- monoclinic Ta$_{6}$CAsN$_{4}$ (Pm, #6), +3% uniaxial strain along [100]: PBE longest Ta–neighbour distance in the first coordination sphere 2.501 Å, mean transverse strain ε$_{trans}$ -0.907 %